First-principles data

Calculations on an O atom (bonded to 1 In and 2 Ga; 2.81 Å from the defect) at an O vacancy holding one H (charge -1; as H on metal; the missing O was bonded to 2 In and 1 Ga; nearest metals In at 1.9 Å, In at 2.5 Å, Ga at 3.1 Å, Ga at 3.7 Å and Ga at 3.8 Å) in glassy InGaZnO4 with r²SCAN (remark: not checked against measurements; a learned potential made the glass; it may ionize in a larger cell; metals trap two of the electrons, and in HSE06 such forms are almost never as stable as charge +1; without the cell's charged background, about 0.2 eV higher per unit of positive charge; with the core hole its sign may differ) yield an initial-state O 1s binding-energy shift (relative to its element's mean in the defect-free film) of -0.30 eV and an initial-state O 1s binding-energy shift (relative to the same atom without the defect) of -0.05 eV.